According to HSEsol, the (0 0 1) surface of MnNi₂ (space group #141) (16.2 Å film) has a work function of 4.50 eV.
According to PBEsol, the (1 0 0) surface of In₂MnTeO₈ (space group #65) (9.9 Å film) has a work function of 7.33 eV.
At the LDA level, a (001) film of Ag₄SnSe₅ (about 8 Å thick, with Pb for the outermost Sn) shows a work function of 4.88 eV.
According to MS-B86bl, the (0 0 1) surface of V₂Pd₃ (space group #63) (8.7 Å film) has a work function of 4.60 eV.